Simulation summary

Within PBE, the (100) surface plane of Ga₂AlNAs₂ in I-4m2 (5.7 Å film) is found to have a surface energy σ of 0.66 J/m^2. Within EAM (force field), the (001) surface plane of WMo in P2₁/m (10.3 Å film) is found to have a surface energy σ of 3.12 J/m^2.